## monoclinic HfO<sub>2</sub> [P2<sub>1</sub>/c, No. 14], silver interstitial, spin-polarized, total moment 0 μB at charge state +1 and 1 μB at charge state 0
DD-r²SCAN results
remark: one charge is never the lowest (negative U)
(0/+) defect level above the top of the valence band: 5.52 eV
(0/+) defect level below the bottom of the conduction band: 1.06 eV

## a-SiO<sub>2</sub>, reaction Si-O + HF → Si-F + H-O of one molecule with one Si-O bond, single 1.63 Å bond picked for low TS energy, attacked Si 4-fold coordinated by O, leaving O 2-fold coordinated by Si, bond angle at that O 125°
rev-vdW-DF2 on r²SCAN+rVV10 geometries results
remark: the same calculation in r2SCAN+rVV10 missed its lab check on reaction energies; a learned potential made the glass
reaction energy ΔE referenced to the isolated molecule and the bare glass, negative if favorable: -0.67 eV

## elementary step SiH<sub>2</sub>N(CH<sub>3</sub>)<sub>2</sub>* + * → SiHN(CH<sub>3</sub>)<sub>2</sub>* + H* on Mo(111)
RPBE//rev-vdW-DF2 results
forward barrier E<sub>a</sub>,fwd, referenced to the adsorbed reactant: 0.23 eV

## gas-phase dissociation Ta(NtBu)(OH) → Ta(NtBu) + OH
PBE0-D3(BJ)//ωB97X-D3(BJ) results
remark: not checked against measurements
0 K bond dissociation energy: 5.10 eV

## Ti2N [P42/mnm], H migration by the interstitial mechanism, no tunneling, in the slowest direction, within the (001) plane
r²SCAN+rVV10 + harmonic transition-state theory on rescaled r²SCAN geometries and vibrations results
remark: not checked against measurements; rough, as the barrier is comparable to kT
base-10 logarithm of the diffusivity D (m²/s) at 100 °C: -19.6
base-10 logarithm of the diffusivity D (m²/s) at 400 °C: -13.9
base-10 logarithm of the diffusivity D (m²/s) at 800 °C: -11.2
activation energy for diffusion from the Arrhenius slope at 400 °C: 0.96 eV
base-10 logarithm of the Arrhenius prefactor for diffusion in m²/s at 400 °C: -6.7

## *Ir(CH<sub>2</sub>CHCCH<sub>2</sub>) → *Ir + *CH<sub>2</sub>CHCCH<sub>2</sub> on Ir(111)
optB88-vdW//rev-vdW-DF2 results
remark: this method puts whole depositions too far uphill
ΔE<sub>r</sub> (each adsorbed species calculated separately): -0.03 eV

## thermal ALD of ruthenium films on Ru(0001) from RuOF<sub>4</sub>, with SiH(CH<sub>3</sub>)<sub>3</sub> as the second reactant, doses: 10 Pa for 2 s then 100 Pa for 10 s, with 5 s purges
a mean-field microkinetic model on RPBE//rev-vdW-DF2 (worse than guessing on published processes) results
remark: this model missed its lab check; some by-products' volatility is assumed; etching, with solid SiO2 favoured; that may be false, as this functional puts deposition too far uphill; etching may be this functional's error
net GPC (Ru, 400 °C): -0.95 atoms/nm²

## Σ3 (112) twin boundary in B20 CoSi
PBEsol + Landauer transport results
remark: the same calculation in r2SCAN missed its lab check on pure metals' clean boundaries; sensitive to the cell, as the crystal has few channels; its magnetic state is unsure
specific resistance for spin-up electrons: 41.5 fΩ m²
spin-down specific resistance: 41.5 fΩ m²

## a-InZnO (In:Zn = 1:1), O atom (bonded to 3 In and 1 Zn at 1.96 to 2.34 Å), defect-free quenched configuration #4
HSE06 on r²SCAN geometries results
remark: such values missed their lab check; a learned potential made the glass
C_Q(¹⁷O): 2.98 MHz

## aqueous-phase [Cr(C<sub>3</sub>H<sub>2</sub>O<sub>4</sub>)(H<sub>2</sub>O)<sub>4</sub>]+, octahedral, quartet, ligand bound by 2 carboxyl O; ligand, in any protonation state: malonate
ωB97M-V/SMD//B3LYP-D4 with no outer waters results
IAO charge on Cr: 1.56 e
intrinsic atomic orbital charge on the malonate ligand: -1.32 e
average IAO charge per water ligand: 0.19 e
q<sub>IAO</sub>(most positive H): 0.449 e
atomic spin population of chromium: 2.92

## Cu–Ba pair (neutral atoms, isolated), lowest-energy state found, zero impact parameter, as a function of c.m. collision energy
scalar-relativistic r²SCAN results
remark: not checked against measurements
closest-approach distance at 1 eV: 1.957 Å
closest-approach distance at 3 eV: 1.821 Å
closest-approach distance at 10 eV: 1.602 Å
closest-approach distance at 30 eV: 1.366 Å
closest-approach distance at 100 eV: 1.097 Å
closest-approach distance at 300 eV: 0.873 Å

## NH<sub>2</sub>/NH-terminated amorphous Si<sub>3</sub>N<sub>4</sub> (4.3 NH<sub>2</sub>/nm², 4.3 NH/nm²), reaction [C5H7O2]* + MoO2Br2 → Br* + [C5H7O2]MoO2Br at a full inhibitor layer of acetylacetone (enol) (bound by Hacac + NH2* → C5H7O2* + NH3; 3.4 per nm²), less one molecule per cell,, 1.16 nm² of surface per supercell
r²SCAN+rVV10 results
remark: one patch of a glass that a learned potential made; the slab has a lower form
net Bader charge of the reacting Si atom at the TS: 3.10 e
net Bader charge of the reacting O atom at the TS: -1.29 e
net Bader charge of the reacting Mo atom at the TS: 2.47 e
net Bader charge of the reacting Br atom at the TS: -0.55 e